Computed values

r2SCAN predicts that a (1 0 0)-oriented HfNbTi2O8 surface [Cmmm] (film thickness 9.9 Å) has a theoretical band gap of 0.00 eV. r2SCAN predicts that a (1 0 1)-oriented AgSn4 surface [P4/nbm] (film thickness 4.4 Å) has a theoretical band gap of 0.00 eV. HSE06 predicts that a (10-10)-oriented ZrIrP surface [P-62m] (film thickness 11.0 Å) has a theoretical band gap of 0.00 eV. HSE06 predicts that Be8SeO7 [P3m1] has a theoretical band gap of 5.77 eV.